Computed values

With rev-vdW-DF2, we obtain for CH2NH2 adsorbed on Si-terminated ZrSi2(021) (axes c < a < b) a net Bader charge on the adsorbate of -0.62 e, a work function change on adsorption (one adsorbate per 0.92 nm²) of -0.78 eV and a highest harmonic wavenumber of the adsorbate of 3383 cm-1.
Calculations on a Ga atom (neighbours O at 1.83, 1.85, 1.87 and 1.87 Å; nearest metal Zn at 2.87 Å; 2.39 Å from the defect) at interstitial H (charge +1; as a hydroxyl; nearest metals Ga at 2.4 Å, Zn at 2.7 Å, In at 2.7 Å, Ga at 2.8 Å and In at 3.0 Å) in amorphous In-Ga-Zn-O (In:Ga:Zn = 1:2:1) with HSE06 ΔSCF on r2SCAN geometries (remark: not checked against measurements; a learned potential made the glass; without the cell's charged background, about 0.2 eV higher per unit of positive charge) yield a core-level Ga 2p binding-energy shift (relative to its element's mean in the defect-free film) of 0.86 eV.
Calculations on the reaction Hf-O + HCl → Hf-Cl + H-O of one molecule with one Hf-O bond in HfSiO4 with an amorphous structure (at one 2.16 Å bond picked as typical, with the attacked Hf bonded to 7 O, and the leaving O to 1 Si and 2 Hf at angles of 91° and 137° to the bond) with r2SCAN+rVV10 (remark: barely checked against measurements; a learned potential made the glass; probably about 0.2 eV too low, to judge by coupled cluster on molecules; the search is unsure in glasses with a metal; the attacked bond doesn't fully break) yield a transition-state energy (relative to the free gas and the empty glass) of 0.40 eV and an activation barrier (from the molecule's lowest state beside the bond) of 0.41 eV.
With PBE0-D3(BJ) on r2SCAN+rVV10 geometries, we obtain for the reaction Hf-O + HF → Hf-F + H-O of one molecule with one Hf-O bond in HfO2 with an amorphous structure (at one 2.08 Å bond picked for a low transition state, with the attacked Hf bonded to 6 O, and the leaving O to 3 Hf at angles of 106° and 147° to the bond) (remark: a learned potential made the glass; the molecule falls apart with no barrier; the attacked bond doesn't fully break) a computed gap of the cell at Γ (in the product) of 6.50 eV.
Calculations on Ba replacing Si (BaSi) in 4H-SiC (on the 2a site with 4 C neighbours at a mean 1.88 Å) with DFT (r2SCAN) (remark: this charge state isn't settled) yield a distance from the Ba atom to its nearest neighbour, C (charge +2) of 2.40 Å and a displacement of the Ba atom from the lattice site (charge +2) of 0.02 Å.
Calculations on Mo in an interstitial position (Mo_i) in ZB InAs with DD-RSH-CAM yield a distance from the Mo atom to its nearest neighbour, As (charge +3) of 2.54 Å and a distance from the Mo atom to its nearest neighbour, As (charge +2) of 2.59 Å.
Calculations on bond scission in SiBrCl* yielding SiBr* + Cl* on hexagonal MoSi2(10-11) terminated by Si atoms with rev-vdW-DF2 yield a Cl-Si distance in the transition state (breaking bond) of 2.31 Å, a magnitude of the transition state's imaginary frequency (rigid slab) of 27 cm-1, a net Bader charge on the adsorbate in the transition state of -0.42 e and a zero-point correction to the forward barrier of -0.01 eV.
With LC-ωPBE-D3(BJ)/SMD//B3LYP-D4, we obtain for HF2⁻-mediated Ge–Si bond scission in the SiGe model cluster Ge(SiH3)F2-SiH3 in water (3 further explicit waters, etchant at 1 mol/L, an alternative to the lowest path found, associative path) (remark: this method missed its lab check; ωB97M-V's barriers for Ge and SiGe are far above those from measured etch rates) a Gibbs energy barrier at 25 °C (largest rise from the reactants or any minimum reached first) of 162.1 kJ/mol.
Calculations on an In atom (with a share of the trapped electrons; neighbours O at 2.11, 2.16 and 2.21 Å; nearest metal Ga at 2.68 Å; 3.5 Å from the defect) at interstitial H (charge -1; as a hydroxyl; nearest metals Ga at 2.4 Å, In at 2.6 Å, Ga at 2.6 Å, In at 3.0 Å and Zn at 3.1 Å) in amorphous In-Ga-Zn-O (In:Ga:Zn = 2:3:1) with LAK ΔSCF on r2SCAN geometries (remark: not checked against measurements; a learned potential made the glass; metals trap two of the electrons, and in HSE06 such forms are almost never as stable as charge +1; without the cell's charged background, about 0.2 eV higher per unit of positive charge) yield a core-level In 3d binding-energy shift (relative to its element's mean in the defect-free film) of -0.38 eV.
With DFT-PBEsol, we obtain for anatase-type TiO2 containing 1 oxygen vacancy and 1 Ti-site Pb for every 12 formula units (lowest arrangement found, stress-free, space group P1) (remark: not checked against measurements; the anatase cell is partly reconstructed) a computed band gap of 2.57 eV.
With rev-vdW-DF2 on r2SCAN+rVV10 geometries, we obtain for one Ir atom on free-standing monolayer InSe with one Se vacancy in the upper face (remark: the same calculation in r2SCAN+rVV10 missed its lab check) a binding energy (at its deepest site, against the free atom, positive if bound) of 7.13 eV and an energy relative to the free atom (at the transition state for passing through) of -4.07 eV.
Calculations on wurtzite GaN with Li on 2.08% of the cation sites and Si on 4.17% of the cation sites (stress-free, one quasi-random Ga45Si2LiN48 cell) with r2SCAN+rVV10 (remark: not checked against measurements) yield an electromechanical coupling kt² of 1.7 %.
With rev-vdW-DF2//r2SCAN+rVV10, we obtain for H2Se on clean anatase TiO2(101) (coverage 0.86 per nm², intact) (remark: not checked against measurements) an adsorption energy (negative if bound) of -0.62 eV.
With r2SCAN+rVV10, we obtain for wurtzite Al0.83Sc0.17N alloyed with Lu at 8.33% of the cation sites (stress-free, one quasi-random Al36Sc8Lu4N48 cell) a mean Born effective charge of Al (perpendicular to c) of 2.61 e, a mean Born effective charge of Al (along c) of 2.73 e, a mean Born effective charge of Lu (perpendicular to c) of 2.74 e, a mean Born effective charge of Lu (along c) of 3.12 e, a mean Born effective charge of Sc (perpendicular to c) of 3.02 e and a mean Born effective charge of Sc (along c) of 3.28 e.
With HSE06 + Boltzmann transport with a constant mean free path, we obtain for CrGa4 (Im-3m, No. 229) (r2SCAN structure) (remark: not checked against measurements; its Fermi surface is small, so slight doping could change this greatly) a transverse orbital magnetoresistance Δρ/ρ (averaged over three axes, with field times mean free path at 100 T nm) of 4.4 %, a transverse orbital magnetoresistance Δρ/ρ (averaged over three axes, with field times mean free path at 1000 T nm) of 190 %, a longitudinal orbital magnetoresistance Δρ/ρ (averaged over three axes, with field times mean free path at 100 T nm) of 1.2 % and a longitudinal orbital magnetoresistance Δρ/ρ (averaged over three axes, with field times mean free path at 1000 T nm) of 12 %.
Calculations on Ni(acac) adsorbed on Ni(111) (acac: acetylacetonate) with rev-vdW-DF2 yield a shortest bond from adsorbate Ni to surface Ni of 2.30 Å, a shortest bond from adsorbate O to surface Ni of 2.03 Å, a longest C-C bond length within the adsorbate of 1.51 Å, a longest Ni-O bond length within the adsorbate of 1.96 Å and a longest C-O bond length within the adsorbate of 1.30 Å.
With DFT (r2SCAN), we obtain for an In atom (bonded to 6 O; 2.88 Å from the defect) at interstitial H (charge +1; as a hydroxyl; nearest metals In at 2.7 Å, In at 2.7 Å, In at 2.8 Å, In at 2.8 Å and In at 2.9 Å) in amorphous In-Ga-Zn oxide (In:Ga:Zn = 10:1:1) (remark: not checked against measurements; a learned potential made the glass; without the cell's charged background, about 0.2 eV higher per unit of positive charge; with the core hole its sign may differ) an initial-state In 1s binding-energy shift (relative to its element's mean in the defect-free film) of 0.12 eV and an initial-state In 1s binding-energy shift (relative to the same atom without the defect) of 0.30 eV.
Calculations on the reaction Si3H8 → SiH2(SiH3)* + SiH3* (opening one of the surface's Si-O bonds) on dried amorphous SiO2 surface exposing strained Si sites (free OH density 1.4 nm⁻²) (1.45 nm² cell) with r2SCAN+rVV10 (remark: one patch of a glass that a learned potential made; the slab has a lower form) yield a length of the new Si-O bond in the product of 1.68 Å and a length of the new Si-Si bond in the product of 2.33 Å.
Calculations on an O atom (bonded to 2 In and 2 Zn; 3.23 Å from the defect) at an O vacancy (charge 0; the missing O was bonded to 1 Ga and 2 Zn; nearest metals Ga at 1.5 Å, Zn at 1.7 Å, Zn at 1.9 Å, Ga at 2.7 Å and Ga at 2.7 Å) in amorphous InGaZnO4 (cooled at 270 K/ps) with HSE06 on r2SCAN geometries (remark: such values missed their lab check; a learned potential made the glass; includes a lasting rearrangement of the glass) yield a quadrupole coupling C_Q of ¹⁷O of 3.19 MHz.
With HSE06//r2SCAN+rVV10, we obtain for fluorinated rutile SnO2(110) with 4.7 terminal F/nm² and 4.7 bridging F/nm², plus 4.7 adsorbed HF/nm² (1.29 nm² cell) (remark: a rebuilt layer, which a real surface needn't reach; sensitive to the slab's thickness) a highest occupied level of the slab's upper half (relative to vacuum) of -10.42 eV and a lowest unoccupied level of the slab's upper half (relative to vacuum) of -7.29 eV.
With rev-vdW-DF2//r2SCAN+rVV10, we obtain for tetrakis(dimethylamido)hafnium adsorbed on a full inhibitor layer of CF3COOH (bound by CF3COOH → C2O2F3* + ½ H2; 6.3 per nm²), less one molecule per cell, on clean (0001) facet of Ru (1.57 nm² cell) (remark: not checked against measurements; the adsorbed precursor is ionized, so this holds only at about one per cell) a molecular adsorption energy (negative if bound) of -0.76 eV.
Calculations on the model's 13 Si atoms bonded to four O in the amorphous SiO2 on the channel's lower face in a stack of Si(110)/SiO2/HfO2 stack with PBEsol on HSE06 geometries (remark: atoms' shifts narrowly missed their lab check; one small model of the interface; the frozen core made Si's shifts 12% too large in test molecules; includes this model's interface dipole) yield a mean initial-state Si 2p binding-energy shift (relative to the mean line inside the Si) of 1.05 eV, a lowest initial-state Si 2p binding-energy shift (relative to the mean line inside the Si) of 0.58 eV and a highest initial-state Si 2p binding-energy shift (relative to the mean line inside the Si) of 1.35 eV.
With harmonic transition-state theory on RPBE//rev-vdW-DF2, we obtain for the reaction Mo((CH3)3CN)(NH3)* → Mo((CH3)3CNH)(NH2)* on Mo/N-terminated β-Mo2N(001) (remark: the program warned about an electronic state) a log10 of the backward rate constant in s⁻¹ (300 °C) of -4.0.
With PBE0-D3(BJ), we obtain for gaseous WO(OEt)4 a shortest W-O distance (centre to ligand) of 1.693 Å, a longest W-O distance (centre to ligand) of 1.907 Å, an intrinsic atomic orbital charge on the central W of 1.99 e and a Bader charge on the central W of 3.08 e.